At the DFT-r2SCAN level, Mn2TiSi (Fm-3m) shows a site magnetic moment (max.) of 1.34 μ_B, a magnetization of 0.49 T and a Fermi-level spin polarization magnitude of 100 %.

According to r²SCAN+U, SrBiFeTiO₆ (R3) has a site magnetic moment (max.) of 3.97 μ_B, a magnetization of 0.00 T and an energy by which FM order is favored over the best competing order of -13.2 meV per magnetic atom.

At the DFT-r2SCAN level, NaGdTaNbO₇ (Imma) shows a site magnetic moment (max.) of 6.80 μ_B, a magnetization of 0.00 T and an energy by which FM order is favored over the best competing order of -2 meV per magnetic atom.

According to DFT-r2SCAN, Mn₂AlPN₄ (I4̄) has a site magnetic moment (max.) of 3.81 μ_B, a magnetization of 0.00 T and an energy by which FM order is favored over the best competing order of -349 meV per magnetic atom.

According to r²SCAN+U, LiCuO₂ (R3̄m) has a site magnetic moment (max.) of 0.98 μ_B, a magnetization of 0.00 T and an energy by which FM order is favored over the best competing order of -11 meV per magnetic atom.

According to DFT-r2SCAN, LiNiRhSb (P4/nmm) (remark: the magnetic order is undecided) has a site magnetic moment (max.) of 0.11 μ_B, a magnetization of 0.04 T, a Fermi-level spin polarization magnitude of 6 % and an energy by which FM order is favored over the best competing order of 1 meV per magnetic atom.

According to r²SCAN+U, Ni₅SiO₈ (F4̄3m) has a site magnetic moment (max.) of 1.87 μ_B, a magnetization of 0.35 T, a Fermi-level spin polarization magnitude of 100 % and an energy by which FM order is favored over the best competing order of -124 meV per magnetic atom.

At the r²SCAN+U level, Cr₁₆O₂₃ (C2) shows a site magnetic moment (max.) of 2.51 μ_B, a magnetization of 0.00 T and an energy by which FM order is favored over the best competing order of -61 meV per magnetic atom.

According to DFT-r2SCAN, FeCo₂Ni (Fm3̄m) has a site magnetic moment (max.) of 2.94 μ_B, a magnetization of 1.87 T, a Fermi-level spin polarization magnitude of 59 % and an energy by which FM order is favored over the best competing order of 197 meV per magnetic atom.

At the r²SCAN+U level, Mg₃Mn₅O₄(BO₃)₄ (P1) (remark: the magnetic order is undecided) shows a site magnetic moment (max.) of 4.08 μ_B, a magnetization of 0.21 T and an energy by which FM order is favored over the best competing order of -23 meV per magnetic atom.

According to DFT-r2SCAN, Ag2FeSnS4 (I-4) has a site magnetic moment (max.) of 3.27 μ_B, a magnetization of 0.00 T and an energy by which FM order is favored over the best competing order of -12 meV per magnetic atom.

According to DFT-r2SCAN, Tb₅YN₄ (R3̄m) (remark: 4f moments left out; the magnetic order is undecided) has a site magnetic moment (max.) of 0.26 μ_B, a magnetization of 0.00 T, a Fermi-level spin polarization magnitude of 0.00 % and an energy by which FM order is favored over the best competing order of -2 meV per magnetic atom.

At the r²SCAN+U level, Mn₂FeO₃ (Cmcm) shows a site magnetic moment (max.) of 4.10 μ_B, a magnetization of 0.00 T and an energy by which FM order is favored over the best competing order of -83 meV per magnetic atom.

At the r²SCAN+U level, Fe2GeO5 (Imm2) shows a site magnetic moment (max.) of 3.97 μ_B, a magnetization of 0.00 T and an energy by which FM order is favored over the best competing order of -105 meV per magnetic atom.

At the r²SCAN+U level, NiRhO3 (R-3) shows a site magnetic moment (max.) of 1.55 μ_B and an energy by which FM order is favored over the best competing order of 76 meV per magnetic atom.

At the DFT-r2SCAN level, Fe₄GaGeTe₃ (P3̄m1) (remark: the magnetic order is undecided) shows a site magnetic moment (max.) of 3.03 μ_B, a magnetization of 0.00 T, a Fermi-level spin polarization magnitude of 0.00 % and an energy by which FM order is favored over the best competing order of 0.0 meV per magnetic atom.